Computed values

formula; symmetry; case; method; result
CaMgS2; R-3m; -; DFT (PBEsol); "cell parameter a 3.828 angstrom; lattice constant c 18.71 angstrom"
HfZr3CN3; P3m1; point defect F_C, 1 out of 4; r2SCAN meta-GGA; "cell parameter a 3.198 angstrom; lattice constant c 11.03 angstrom; mean dopant-site bond length (CN = 6) 2.417 angstrom; atomic volume change ΔΩ/Ω_0 0.182 %"
Hf2Ta3C5; Immm; -; DFT (PBEsol); "cell parameter a 3.182 angstrom; length of lattice vector b 4.503 angstrom; lattice constant c 15.91 angstrom"
Ga2Al2SbAs3; P-4m2; point defect Ge_Sb, 1 out of 4; DFT (PBEsol); "cell parameter a 4.067 angstrom; lattice constant c 11.68 angstrom; mean dopant-site bond length (CN = 4) 2.484 angstrom; atomic volume change ΔΩ/Ω_0 -1.291 %"
Ge3Si3N8; R3; In substituting for Ge, 1 in 6; DFT (PBE); "cell parameter a 9.529 angstrom; lattice constant c 5.859 angstrom; mean dopant-site bond length (CN = 4) 2.077 angstrom; atomic volume change ΔΩ/Ω_0 3.473 %"
GeSi9C2; Pm; point defect Ga_Si (site 3 of 9), 1 out of 18; DFT (PBEsol); "cell parameter a 6.337 angstrom; length of lattice vector b 3.511 angstrom; lattice constant c 8.844 angstrom; atomic volume change ΔΩ/Ω_0 0.679 %"
Co9Cu5; P3m1; -; DFT (PBEsol); "cell parameter a 2.466 angstrom; lattice constant c 28.50 angstrom"
Ga4AsPSb2; Pm; -; r2SCAN meta-GGA; "cell parameter a 6.790 angstrom; length of lattice vector b 4.120 angstrom; lattice constant c 7.132 angstrom"
SnSiO4; Pmn21; -; DFT (PBEsol); "cell parameter a 2.963 angstrom; length of lattice vector b 9.105 angstrom; lattice constant c 4.429 angstrom; D_calc 5.859 g/cm³; ⟨d_NN⟩ 1.861 angstrom; shortest nearest-neighbor distance 1.770 angstrom"
SnHfSi2O8; Cmmm; -; DFT (PBE); "cell parameter a 6.394 angstrom; length of lattice vector b 6.543 angstrom; lattice constant c 5.944 angstrom; D_calc 6.429 g/cm³; ⟨d_NN⟩ 1.863 angstrom; avg. distance from Sn to its 6 NNs 2.070 angstrom"
monoclinic rubidium tantalate; -; point defect N_O (site 2 of 4), 4.17% N-doped; DFT (PBEsol); "cell parameter a 9.631 angstrom; length of lattice vector b 8.525 angstrom; lattice constant c 8.133 angstrom; mean dopant-site bond length (CN = 2) 2.023 angstrom; atomic volume change ΔΩ/Ω_0 0.513 %"
indium monosulfide; R3m; point defect Sb_S (site 2 of 2), 1 out of 14; PBE+D3(BJ); "cell parameter a 3.936 angstrom; lattice constant c 23.93 angstrom; mean dopant-site bond length (CN = 3) 2.768 angstrom; atomic volume change ΔΩ/Ω_0 2.171 %"
SnGe3Te4; Cm; -; DFT (PBEsol); "cell parameter a 7.442 angstrom; length of lattice vector b 4.220 angstrom; lattice constant c 14.12 angstrom; D_calc 6.456 g/cm³; ⟨d_NN⟩ 2.862 angstrom; lattice angle β of the conventional cell 100.8 °"
Si5Ge3Sn2; R3m; -; DFT (PBE); "cell parameter a 4.082 angstrom; lattice constant c 50.33 angstrom"
Ge5Si7; P3m1; point defect Al_Ge (site 5 of 5), 5% Al-doped; DFT (PBEsol); "cell parameter a 3.896 angstrom; lattice constant c 19.39 angstrom; mean dopant-site bond length (CN = 4) 2.434 angstrom; atomic volume change ΔΩ/Ω_0 0.161 %"
HfOs; R-3m; Zr substituting for Hf, under +2% of biaxial strain in the (111) plane, 1 in 16; DFT (PBE); "cell parameter a 4.695 angstrom; lattice constant c 5.557 angstrom; mean dopant-site bond length (CN = 8) 2.850 angstrom; atomic volume change ΔΩ/Ω_0 0.085 %"
TiNbAlC; P-3m1; point defect Sc_Nb, 1 out of 8; r2SCAN meta-GGA; "cell parameter a 3.090 angstrom; lattice constant c 13.89 angstrom; mean dopant-site bond length (CN = 3) 2.245 angstrom; atomic volume change ΔΩ/Ω_0 0.992 %"
silver aluminate; P63/mmc; point defect Si_Al, 1 out of 8; DFT (PBEsol); "cell parameter a 2.860 angstrom; lattice constant c 12.41 angstrom; mean dopant-site bond length (CN = 6) 1.827 angstrom; atomic volume change ΔΩ/Ω_0 0.384 %"
HgZnSeTe; P2; -; DFT (PBEsol); "cell parameter a 7.313 angstrom; length of lattice vector b 4.273 angstrom; lattice constant c 9.600 angstrom"
WMoSSe3; P3m1; point defect P_S, 1 out of 4; rev-vdW-DF2; "cell parameter a 3.280 angstrom; lattice constant c 12.70 angstrom; mean dopant-site bond length (CN = 3) 2.429 angstrom; atomic volume change ΔΩ/Ω_0 -0.678 %"
zircon-type thorium silicate; -; point defect Y_Th, 1 out of 8; r2SCAN meta-GGA; "cell parameter a 7.119 angstrom; lattice constant c 6.325 angstrom; mean dopant-site bond length (CN = 8) 2.388 angstrom; atomic volume change ΔΩ/Ω_0 -0.932 %"
MgNi2Ga; Fm-3m; -; r2SCAN meta-GGA; cell parameter a 5.848 angstrom
TaMoSSe3; P3m1; -; rev-vdW-DF2; "cell parameter a 3.343 angstrom; lattice constant c 12.78 angstrom"
indium oxide; R3m; point defect Ge_In (5-fold site), 1 out of 14; r2SCAN meta-GGA; "cell parameter a 3.487 angstrom; lattice constant c 18.79 angstrom; mean dopant-site bond length (CN = 5) 1.860 angstrom; atomic volume change ΔΩ/Ω_0 -1.775 %"